Task: estimate the DFT (r2SCAN) result for Ca3TaN3 (space group Cmcm).
Answer: formation enthalpy -1.25 eV per atom

Task: estimate the HLE17 result for rhombohedral Cs3Rb2CuBiSb (space group R3m, #160) (remark: doubtful).
Answer: hole effective mass m_h* harmonically averaged over directions 1.446 mₑ

Q: What does DFT (r2SCAN) give for the (010) surface of orthorhombic lanthanum copper oxide La2Cu2O5 (space group Pbam, #55) (5.2 Å slab) (remark: doubtful)?
A: The work function Φ is 4.08 eV.

Q: What does DFT (r2SCAN) give for the (100) surface of Sr2NiO3Cl (space group P4/nmm) (9.5 Å film)?
A: The DOS near E_F (about ±0.2 eV) is 0.160 states/eV per atom, the DOS spin polarization near E_F is 66.37 % and the highest spin moment of any atom is 0.999 Bohr magnetons.

Task: estimate the r²SCAN+D3(BJ) result for the (110) surface of tetragonal Zr4CN3 (space group P4/mmm, #123) (9.2 Å slab).
Answer: DOS near E_F (about ±0.2 eV) 0.274 states/eV per atom

Q: What does DFT (r2SCAN) give for orthorhombic La3Bi7 intermetallic (space group Cmmm, #65)?
A: The cell parameter a is 4.895 Å, the unit-cell edge length b is 26.88 Å, the c-axis length is 4.870 Å, the mass per unit volume is 9.743 g/cm^3, the ⟨d_NN⟩ is 3.412 Å and the shortest interatomic distance d_min is 3.378 Å.

Task: estimate the DFT (r2SCAN) result for monoclinic scandium indium gallium oxide ScIn2GaO6 (space group Cm, #8).
Answer: calculated max. energy gap near E_F 2.721 eV and calculated gap between the highest occupied and lowest unoccupied levels 2.721 eV

Q: What does HISS give for the (11-20) surface of Ca3La2 (space group R-3m) (7.5 Å film) (remark: doubtful: it includes the strain energy of another functional's geometry)?
A: The surface energy is 0.67 J m-2.